Simulation summary

Al5P2As2Sb (space group I-4m2)
functional: B3LYP
calculated smallest valence-to-conduction band gap at the same k-point: 2.301 eV